DFT results

Formula & Space group & System & Theory & Remark & Highest phonon wavenumber at q = 0 (without LO–TO splitting) [cm-1] \\
\hline
NaLiNb2S4 (sodium lithium niobium sulfide) & P-3m1 & - & PBEsol & without LO-TO splitting & 435 \\
Ba3La3InO9 (barium lanthanum indium oxide) & R3 & - & SevenNet-l3i5 (machine-learned potential) & without LO-TO splitting & 589 \\
Ti3Fe2Ag & P4/mmm & - & PET-OMat-S (machine-learned potential) & without LO-TO splitting & 313 \\
Zn-Cu compound Zn5Cu & P4/mmm & - & PBEsol & without LO-TO splitting & 203 \\
Hf-Mo-Pt compound Hf2MoPt & P4/mmm & - & HSE06 & without LO-TO splitting & 204 \\
tetragonal CHN & I4mm & at 2 GPa & PET-OMat-S+D3(BJ) (machine-learned potential) & without LO-TO splitting & 3109 \\
SrFeAl2 & Cmcm & - & MACE-MPA-0 (machine-learned potential) & not the ground state; without LO-TO splitting & 284 \\
purple plague (AuAl2) & - & - & PET-OMAD-S (machine-learned potential) & without LO-TO splitting & 260 \\
InTaF6 (indium tantalum fluoride) & R-3 & - & PBEsol & without LO-TO splitting & 672 \\
TiV3Pb2Ge2 (titanium vanadium lead germanide) & P3m1 & - & PET-OMat-S (machine-learned potential) & without LO-TO splitting & 309 \\
Cr3Co7 & C2/m & - & MACE-MPA-0 (machine-learned potential) & without LO-TO splitting & 224 \\
HfZrGe2O8 & C2/m & - & MACE-MPA-0 (machine-learned potential) & without LO-TO splitting & 751 \\